monoclinic SnNbO$_{3}$ (P2$_{1}$/c, #14) | r2SCAN+rVV10 | density ρ: 5.74 g/cm3 | decomposition energy (negative if stable): 41 meV per atom | atomization energy per atom: 6.09 eV atom⁻¹ | N(E$_{F}$): 0.05 per eV per atom
NbVO5 (P42/m) | DD-r2SCANH with spin-orbit coupling | calculated bandgap energy: 3.78 eV
zinc-blende CoN | DFT (r2SCAN) | volume: 9.6 Å^3/atom
orthorhombic FeRu$_{2}$P$_{3}$ (Pnma, #62) | DFT (r2SCAN) | elastic shear modulus: 114 GPa | Young's modulus E: 286 GPa